DFT results

BEEF-vdW gives thortveitite (Sc2Si2O7) [C2/m] a ΔE_f of -3.2 eV/atom.

BEEF-vdW gives Pd2AuIn3 [No. 164] a ΔE_f of -0.3 eV/atom.

mBEEF gives CuIn2 [No. 129] (at the lattice parameters of AuIn2) a theoretical E_gap of 0.0 eV.

SevenNet-0 (machine-learned potential) gives Mg2SiSe4 [No. 227] (remark: without LO-TO splitting) a highest phonon wavenumber at q = 0 (without LO–TO splitting) of 361 cm-1.

TASK gives CuAgSi2N2O2 [Pm] a theoretical smallest valence-to-conduction band gap at the same k-point of 2.252 eV.

DFT-PBEsol predicts that CaMgH2N2 [No. 58] has a transverse acoustic velocity v_T in polycrystalline form of 4.587 km/s and a Debye temperature (elastic) of 720.5 K.

PET-OMat-S (machine-learned potential) predicts that Ti3AlB [No. 221] has a mean atomic volume of 16 A^3/atom.

DFT-PBEsol gives Al2BAs3 [No. 119] (at the lattice parameters of Al2BP3) a theoretical E_gap of 0.4 eV.

SevenNet-l3i5 (machine-learned potential) gives barium yttrium oxide [No. 227] a ΔE_f of -3.3 eV/atom.

BLYP predicts that Ti2Cu2C [No. 166] (remark: doubtful: it includes the strain energy of another functional's geometry) has a ΔE_f of -0.4 eV/atom.

DFT (LDA) gives Ru2As3Bi [No. 6] a density of states N(E) averaged over approximately E_F ± 0.4 eV of 0.255 states/eV per atom.

MS-PBEl gives PbFe2S4 [No. 87] (remark: doubtful) a conduction-band effective mass of 0.89 m0.

PBEsol+SOC predicts that Y3C [No. 71] has a theoretical E_gap of 0.0 eV.

DFT-PBEsol gives ZrGa2 [No. 191] (sheared by +3% between the [0001] and [11-20] axes) (remark: without LO-TO splitting) a highest phonon wavenumber at q = 0 (without LO–TO splitting) of 300 cm-1.

DFT-PBEsol predicts that AlGeS2 [R-3m] has a density of states N(E) averaged over approximately E_F ± 0.2 eV of 0.209 states/eV per atom, a Fermi velocity averaged over the Fermi surface of 7.080 10⁵ m/s, a G_VRH of 28.70 GPa, an E_Hill of 75.67 GPa, an elastic stiffness c11 of 117.3 GPa and an elastic stiffness c12 of 41.09 GPa.

r²SCAN+D3(BJ)-ATM gives Sc2MgSe4 [No. 160] a ΔE_f of -1.7 eV/atom.

DFT (LDA) gives zhangpeishanite (BaFCl) (sheared by +3.6% between the [001] and [110] axes) a mean high-frequency relative permittivity of 3.029 and a long-wavelength index of refraction (isotropic average) of 1.740. When unstrained BaFCl (tetragonal, P4/nmm) is measured, the refractive index is 1.64 (at 589 nm, single index listed).

DFT-PBEsol predicts that tricobalt nitride [No. 187] has a ΔE_f of 0.0 eV/atom. Experimentally, Co3N (P6322) has a formation enthalpy of 8.4 kJ/mol (298 K).

DFT-PBEsol gives Zr4PdAu [Cmmm] a mean atomic volume of 20 A^3/atom.

MACE-MPA-0 (machine-learned potential) gives KCd2InSe4 [I-42m] (+3% biaxial strain in the (001) plane) (remark: doubtful: it relaxed to a cell whose proportions differ from the given one's by over 8%) a lowest Γ-point phonon frequency excluding acoustic modes (imaginary reported as negative) of 39.24 cm-1.

DFT-r2SCAN gives Ta2Nb2Pt [No. 8] (uniaxial [010] strain of +3.6%, laterally clamped) a theoretical E_gap of 0.0 eV.

DFT-PBEsol gives ordered CsAuZnTe0.5Se1.5 [No. 8] a hole eff. mass (directional harmonic avg.) of 0.611 m0, a G_VRH of 8.20 GPa, an E_Hill of 21.78 GPa, a highest zone-center phonon frequency of the computed cell of 227.8 cm-1, a ΔE_mix vs. Cmme CsAuZnSe2 and Cmme CsAuZnTe2 of 3.646 meV atom⁻¹ and a Poisson's ratio from the Hill-averaged bulk and shear moduli of 0.328.

DFT-r2SCAN gives magnesium germanium nitride [No. 160] (under biaxial strain of +3% in the (10-10) plane, other dimensions fixed) an average distance from each atom to its closest neighbor of 1.891 Å, a shortest Ge–X distance (X in the first shell) of 1.775 Å and a longest Ge–neighbour distance in the first coordination sphere of 1.775 Å.

PET-OMat-S (machine-learned potential) predicts that Li2LaScTe4 [No. 10] has a mean atomic volume of 29 A^3/atom.

DFT-PBEsol predicts that TaIrGe [F-43m] has a Poisson's ratio from the Hill-averaged bulk and shear moduli of 0.334, a longitudinal sound speed in the polycrystalline material of 4.822 km/s, a transverse acoustic velocity v_T in polycrystalline form of 2.410 km/s, a Debye temperature (elastic) of 309.3 K and a hole eff. mass (directional harmonic avg.) of 0.649 m0.

OFR2 predicts that ordered Sc0.25Ga0.5Al0.25N [No. 166] has a theoretical smallest valence-to-conduction band gap at the same k-point of 2.400 eV.

SevenNet-l3i5 (machine-learned potential) gives L12 CrNi3 (uniaxial [001] strain of +2%, laterally clamped) a lowest Γ-point phonon frequency excluding acoustic modes (imaginary reported as negative) of 151.3 cm-1.

SCAN gives sodium aluminum dioxide [No. 194] a conduction-band effective mass of 0.40 m0.

r²SCAN+D3(BJ) gives Pd5SnSe2 [No. 139] (-3% (001) biaxial strain) a theoretical E_gap of 0.0 eV.

DFT-r2SCAN gives TiPdB [No. 164] a ρλ along the c-axis of 77.85 10⁻¹⁶ Ω m².

SevenNet-0 (machine-learned potential) gives Mg2Zn5Se2Te5 [No. 160] an elastic stiffness c44 of 13.46 GPa, a Poisson's ratio from the Hill-averaged bulk and shear moduli of 0.335, a longitudinal sound speed in the polycrystalline material of 3.652 km/s, a transverse acoustic velocity v_T in polycrystalline form of 1.817 km/s and a Debye temperature (elastic) of 197.8 K.

SOGGA gives CaLiScIn [F-43m] a compression modulus of 43 GPa.